Simulation summary

| Compound | Space group | Case | Functional | Remark | Result |
|---|---|---|---|---|---|
| CoPd₅ | R32, no. 155 | at 3 GPa | DFT (LDA) | - | calculated band gap 0.00 eV |
| Ti₃Co₇ | C2/m, no. 12 | at 2.5 GPa | SevenNet-0 (machine-learned potential) | - | volume 11.7 Å³ per atom |
| H₃CdSCl₃ | Pm, no. 6 | - | HLE16 | doubtful | hole mass (harmonic mean over directions) 2.275 m_e |
| C₂H₃AgClN | P2₁/m, no. 11 | at 0.5 GPa | rVV10 | - | hole mass (harmonic mean over directions) 2.019 m_e |
| Cs₂KVBr₆ | Fm-3m, no. 225 | spins alternating (001) planes | DFT (r2SCAN) | - | volume 36.2 Å³ per atom |
| V₄SnC₂Se | P-6m2, no. 187 | - | SevenNet-0 (machine-learned potential) | - | elastic constant C44 33.62 GPa; Poisson's ratio (Hill average) 0.378; longitudinal speed of sound in a polycrystal 5.925 km/s; transverse speed of sound in a polycrystal 2.623 km/s; elastic Debye temperature 376.5 K |
| cubic CsPbCl3 | Pm-3m | - | GW (G0W0@LDA) | - | calculated smallest direct gap 3.193 eV |
| Ga₄Fe₄N | I4/mmm, no. 139 | - | PBEsol+DMFT | - | largest lasting moment of a d shell in the paramagnet 1.092 μB; largest instantaneous moment of a d shell 1.967 μB; mass enhancement of the quasiparticles 2.233 |
| Al₅B₂P₂As₅ | R3m, no. 160 | +3% biaxial strain in the (0001) plane, other dimensions held | DFT (r2SCAN) | - | hole mass (harmonic mean over directions) 0.257 m_e; energy relative to the unstrained cell 21.27 meV/atom; mean in-plane stress, positive in tension 5.441 GPa |
| Cs₂AlF₆ | P-3m1, no. 164 | at 15 GPa | PET-MAD-S 1.6 (machine-learned potential) | - | bulk modulus 102 GPa |
| Ga₂AlNAs₂ | P-3m1, no. 164 | on the lattice of In2AlNAs2 | OFR2 | - | density of states within about 0.2 eV of the Fermi level 0.414 states/eV per atom |
| YAgTe₂ | C2/m, no. 12 | - | DFT (r2SCAN) | - | bulk modulus 35 GPa |
| Rb₂SnBr₂I₂ | I4/mmm, no. 139 | - | hybrid DFT (HSE06) | - | formation energy -1.36 eV per atom |
| HfTi₃O₈ | Cm, no. 8 | +2% biaxial strain in the (001) plane | DFT-PBEsol | - | electron effective mass 0.71 electron masses |
| Rh₂NiAl₄ | R-3m, no. 166 | -4.5% biaxial strain in the (0001) plane | TM | - | calculated band gap 0.00 eV |
| Cd₂HgS₂Te | Imm2, no. 44 | - | DFT-PBEsol | - | lowest optical phonon at the zone centre (negative if imaginary) 29.75 cm⁻¹ |